DFT (r2SCAN) gives tetragonal RhThSbN (P4/nmm, #129) a volume of 19.9 Å^3/atom.
DFT-PBE gives NiAs-type ScTe a formation energy from the elements of -1.18 eV atom⁻¹.
DFT (r2SCAN) predicts that Si: silicon with 1 As and 2 Ga added, and 1 Si removed, structure e46c00 has an E − E_initial of -0.57 eV.
VASP (PBE+U) predicts that the Ca-doped Ga18In18N36 layer with a thickness of 5 nm has a trap energy E_T − E_V of 0.5029 eV, a nonradiative electron capture barrier of 0.299 eV, a log₁₀ of the Shockley-Read-Hall (SRH) carrier lifetime of -6.05 s and an IQE at 1000 A/cm² of 38.1 %.
DFT (r2SCAN) gives rhombohedral Pt3Te2 (R32, #155) a net magnetic moment μ of 0.00 μB per atom.
VASP (r²SCAN) with the Fermi model gives 50 nm of Si with 4×10²⁰ cm⁻³ P on 1×10¹⁷ cm⁻³ B, after 0.0085 s at 1250 °C a distance the dopant is driven in of 23.5 nm, a sheet resistance of 90.6 Ω/sq, an abruptness at the junction of 1.87 nm/decade and an active surface dopant concentration N_s of 30.5 10¹⁹ cm⁻³.
DFT-PBE gives the (10-12) facet of hexagonal Au2Ba (P6/mmm, #191) a workfunction of 2.48 eV.
hybrid DFT (HSE06) predicts that tetragonal Bi2Ca4O (I4/mmm, #139) has a computed energy gap of 1.42 eV.